First-principles data

## elemental silicon (Fd3̄m), Bi_Si at the 90° Shockley partial, Burgers vector 1/6⟨112⟩, line along ⟨110⟩, glide plane (111), core structure: glide set, with the double-period reconstruction, one defect per 15.4 Å of line
r²SCAN results
remark: this method missed its lab check
Eb to the dislocation (q = +1, Eb > 0 attractive): 0.49 eV

## Ge (Fd-3m), Sb on Ge's site at the 90° Shockley partial, Burgers vector 1/6⟨112⟩, line along ⟨110⟩, glide plane (111), core structure: glide set, with the double-period reconstruction, one defect per 16.1 Å of line
dielectric-dependent r2SCAN hybrid on r2SCAN geometries results
remark: the same calculation in r2SCAN missed its lab check in Si; an electronic state is unsure
Eb to the dislocation (q = +1, Eb > 0 attractive): 0.23 eV